When the step along [001] on the (110) surface of MoSi2 (C11b structure, unreconstructed, one layer high) is calculated with RPBE on rescaled PBEsol geometries (remark: the same calculation in r2SCAN+rVV10 missed its lab check), the formation energy per unit step length extrapolated to the non-interacting step limit from terrace widths between 4.5 and 11.3 Å is 122.2 meV/Å.